Simulation summary

Crystal & Space group & Case & Method & Result \\
\hline
Cl$_{2}$INa & R$\bar{3}$m & - & PBE & lowest Γ-point phonon frequency excluding acoustic modes (imaginary reported as negative) 74.58 cm^-1 \\
AlILiP & R3m & - & LDA & density ρ 3.257 g/cm^3; ⟨d$_{NN}$⟩ 2.386 Å; length of lattice vector a 4.179 Å; c lattice constant 19.39 Å; average distance from the I site to its 4 nearest neighbors 2.868 Å \\
ordered CdS$_{0.5}$Te$_{0.5}$ & P3m1 & under uniaxial strain of -1% in the [11$\bar{2}$0] direction & PET-OMAD-S+D3(BJ) (machine-learned potential) & average volume per atom 28.1 Å³/atom \\
titanium orthosilicate (TiSiO$_{4}$) & Cmmm & - & PBEsol & formation energy per atom -2.93 eV/atom \\